Simulation summary

At the PBEsol ΔSCF on r²SCAN+rVV10 geometries level, a surface Hf atom (bonded to 6 O, and to N of the adsorbate; 1.8 Å below the adsorbate-free surface's top heavy atom) beside intact adsorbed 1,2,4-triazole on hydroxylated monoclinic HfO2(-111), with 2.3 terminal OH and 2.3 bridging OH per nm² (coverage 0.76 per nm²) (remark: its lab check passed, but had no case like this; less sure for a transition metal in a compound) shows a Hf 4f7/2 binding energy shift relative to the substrate peak of 0.11 eV. At the transition-state theory on HSE06-D3(BJ)//r²SCAN+rVV10 with a ωB97M-V cluster correction level, the reaction O-Ta(NMe2)4* + H → O-Ta(NMe2)3* + HNMe2 (ligand's removal by a hydrogen atom; following O-H* + Ta(NMe2)5 → O-Ta(NMe2)4* + HNMe2; the grafted Ta is bonded to one O of the surface) on OH-terminated α-cristobalite SiO2(101), 4.9 single SiOH/nm² (1.63 nm² cell) (remark: not checked against measurements; an electron probably moves on adsorption; the surface has already gained unpaired spins) shows a log10(k/s⁻¹) from the adsorbed state at 100 °C of 8.2, a log10(k/s⁻¹) from the adsorbed state at 200 °C of 9.3, a log10(k/s⁻¹) from the adsorbed state at 300 °C of 10.0 and a log10(k/s⁻¹) from the adsorbed state at 400 °C of 10.5. At the ωB97M-V//r²SCAN+rVV10 level, the reaction Ga(CH3)3(g) + NH2* → NH(Ga(CH3)2)* + CH4(g) (exchange with a surface group; the two bonds swap partners) at a surface Al atom on (0001) surface of AlN, hydrogen-terminated away from the reaction site (H on three top atoms in four, a neighbouring Al bears H, 1.00 nm² cell) (remark: not checked against measurements; a lower path may exist; the surface rearranged as it relaxed) shows an activation barrier from the adsorbed state of 1.61 eV, an energy of the transition state above the separated reactants of 1.05 eV, a barrier for the back reaction of the adsorbed products of 2.89 eV and an overall barrier height, largest energy difference between any state and a later, higher one, counting desorption of 1.61 eV. At the LAK on r²SCAN geometries level, a Ga atom (bonded to 4 O at 1.81 to 1.92 Å) in low-density amorphous structure of InGaZnO4 at 4.75 grams per cubic centimetre (defect-free, quenched sample 1) (remark: such values missed their lab check; a learned potential made the glass; the sign means little, as η is near 1) shows a nuclear quadrupole coupling constant C_Q of ⁷¹Ga of 17.3 MHz. At the PBEsol at r²SCAN's lattice level, the Fe_Ga-H_i complex in hexagonal gallium nitride (charge 0, Cs symmetry, local vibrational mode: the 3rd highest of 4, a bend or wag of H across its bond to N) shows a harmonic frequency ω of 861 cm^-1. According to transition-state theory on optB88-vdW//r²SCAN+rVV10, the reaction [C2H3O2]* + WCl5 → Cl* + [C2H3O2]WCl4* at a full inhibitor layer of acetic acid (bound by AcOH + OH* → C2H3O2* + H2O; 5.4 per nm²) on non-crystalline Al2O3 with 7.2 surface OH groups per square nanometer (1.11 nm² cell, gas at 10 Pa) (remark: not checked against measurements; from a constrained structure, not a true saddle; one patch of a glass that a learned potential made; the reference layer relaxed to a lower form; the slab has a lower form; with estimated vibrations) has an Arrhenius activation energy for reaction from the adsorbed state (400 °C) of 2.27 eV, a log10 k_fwd (k_fwd in s⁻¹, adsorbed reactant) at 400 °C of -3.8 and a log10 of the forward rate per site in s⁻¹ at 400 °C, ignoring the reverse reaction of -8.7. According to r²SCAN+rVV10, acetic acid adsorbed on Si0.5Ge0.5(100)-(2×1), with one H on each dimer atom (coverage 0.82 per nm², intact) (remark: one random arrangement of the alloy; at best metastable, as a reacted form is lower in r2SCAN+rVV10) has a q_ads (Bader, net) of -0.03 e and an adsorbate-induced shift of the vacuum level of -0.40 eV. According to transition-state theory on r²SCAN+rVV10, the reaction Si-O + H2O → Si-OH + H-O of one molecule with one Si-O bond in HfSiO4 (amorphous) (at one 1.59 Å bond picked for a low transition state, with the attacked Si bonded to 4 O, and the leaving O to 1 Si and 1 Hf at an angle of 117° to the bond) (remark: not checked against measurements; a learned potential made the glass; other bonds change too; may be several orders of magnitude too high; the search is unsure in glasses with a metal; the attacked bond doesn't fully break; no tunnelling or back reaction) has a log10 of the rate in s⁻¹, normalized per bond, at the equilibrium gas loading for 1 bar and 25 °C of -10.1.